Q: What does r2SCAN + Landauer transport give for F at the Σ9 (221)[1-10] symmetric tilt grain boundary in fcc Cu (substituting for Cu, 5.21 solute atoms per nm²) (remark: this method missed its lab check on pure metals' clean boundaries; the solute changed the boundary's structure)?
A: The ΔRA relative to the clean boundary is 0.517 fΩ m², the resistance-area product is 0.766 fΩ m², the mean electron reflectance is 46.6 % and the ballistic Landauer conductance per unit area is 0.6088 ×10¹⁵ S/m².

Q: What does rev-vdW-DF2//r2SCAN+rVV10 give for the reaction [C4H9S]* + HfCp2Cl2 → Cl* + [C4H9S]Hf(C5H5)2Cl (HfCp2Cl2 = dichlorobis(cyclopentadienyl)hafnium) at a full inhibitor layer of butanethiol (bound by BuSH → C4H9S* + ½ H2; 5.7 per nm²), less one molecule per cell, on bare (0001) face of ruthenium (1.57 nm² surface unit cell) (remark: not checked against measurements; a higher saddle may lie on the way; from a constrained structure, not a true saddle)?
A: The ΔE‡ relative to the separated reactants is 2.91 eV and the transition-state energy relative to the adsorbed state is 3.45 eV.